Zr-Ta compound ZrTa₂ (P6₃/mmc, hexagonal); DFT-LDA; density of states within about 0.4 eV of the Fermi energy 1.391 states/eV per atom
AlIn₂N₂As(100) slab (Imm2, orthorhombic), slab thickness = 5.5 Å; HSE; ionisation energy 5.7 eV
YPd₂Sb (yttrium palladium antimonide) (P6₃/mmc, hexagonal), (11-20)-oriented surface, slab thickness = 11.3 Å; HSE03 (remark: doubtful: it includes the strain energy of another functional's geometry); surface energy σ 1.1 J/m^2
NaBeSb (sodium beryllium antimonide) (P6₃/mmc, hexagonal), (11-20)-oriented surface, slab thickness = 4.1 Å; HSE; ionisation energy 4.7 eV
WSnF₅ (tungsten tin fluoride) (C2/c, monoclinic); PET-MAD-S 1.6 (machine-learned potential) (remark: without LO-TO splitting); highest optical phonon frequency at Γ 535 cm-1
Sc₂Ti₂Sn₂O (scandium titanium tin oxide) (I4/mmm, tetragonal), (100)-oriented surface, slab thickness = 4.1 Å; r²SCAN; density of states within about 0.2 eV of the Fermi energy 1.002 states/eV per atom
La-Ir-Au-Ga compound La₂IrAu₃Ga₄ (P-4m2, tetragonal), neutral Au antisite on the Ga site (Au(Ga)) (site 2 of 3), 30-atom supercell, referenced to the pure elements; BEEF-vdW (remark: doubtful: it includes the strain energy of another functional's geometry); formation enthalpy 0.5 eV
Sr-Ca-Pt-Al compound SrCaPtAl (R3m, rhombohedral), (11-20)-oriented surface, slab thickness = 10.8 Å; r²SCAN; density of states within about 0.2 eV of the Fermi energy 0.773 states/eV per atom
Mn2Fe (C2/c), (001) surface, 3.9 Å film; r²SCAN; average nearest-neighbor distance 2.277 Å; distance between the top and bottom atomic planes of the slab 1.807 Å; smallest interatomic separation 2.272 Å
InGa₂Al₂P₅ (indium gallium aluminum phosphide) (Cm, monoclinic), (010)-oriented surface, slab thickness = 7.8 Å; HSE; ionisation energy 6.0 eV
Ca-Zn-Ga-Al compound Ca₂Zn₃Ga₄Al (P-4m2, tetragonal); v2-sregTM (remark: doubtful); density of states within about 0.4 eV of the Fermi energy 0.286 states/eV per atom
Zn₅Cd₃S₅Se₃ (Cm, monoclinic), neutral Cu in an interstitial position (Cuᵢ), simulation box of 32 atoms; r²SCAN; largest displacement magnitude among host-lattice atoms 0.299 Å